DFT results

Within DFT-HSE06, hexagonal RaIrNiSe6 (space group No. 187) (remark: doubtful: the cell's symmetry or starting geometry may have kept it from a lower structure) is found to have an electronic density of states near the Fermi level (within about 0.2 eV) of 0.288 states/eV per atom.

Within DFT-HSE06, monoclinic yttrium dicarbide (space group No. 12) is found to have an electronic density of states near the Fermi level (within about 0.2 eV) of 0.069 states/eV per atom.

CdCu4In (space group F-43m) was studied in DFT-PBEsol, where its electronic density of states near the Fermi level (within about 0.2 eV) equals 0.399 states/eV per atom.

Within DFT-PBEsol, tetragonal CaCuFeP2 (space group No. 119) (remark: not the ground state) is found to have an electronic density of states near the Fermi level (within about 0.2 eV) of 0.570 states/eV per atom, a spin polarization near the Fermi level of -44.10 %, a GH of 76.13 GPa, an E_Hill of 184.2 GPa, a C11 of 208.8 GPa and a C12 of 52.38 GPa.

Within rSCAN, tetragonal TiFePtNi (space group No. 99) (on the lattice of MnFePtNi) is found to have an electronic density of states near the Fermi level (within about 0.2 eV) of 0.994 states/eV per atom, a mean Fermi velocity ⟨vF⟩ of 2.843 10⁵ m/s, a spin polarization near the Fermi level of -54.42 % and a highest spin moment of any atom of 3.038 μB.

Within rev-vdW-DF2, RuAu2O5 (space group I4mm) (on the lattice of RuCu2O5) is found to have an electronic density of states near the Fermi level (within about 0.2 eV) of 0.409 states/eV per atom.

Within DFT-HSE06, trigonal MoW2S4Se2 (space group No. 164) is found to have an electronic density of states near the Fermi level (within about 0.2 eV) of 0.267 states/eV per atom.

Within DFT-PBEsol, hcp Hf (space group P63/mmc) is found to have an electronic density of states near the Fermi level (within about 0.2 eV) of 0.821 states/eV per atom and a mean Fermi velocity ⟨vF⟩ of 3.507 10⁵ m/s.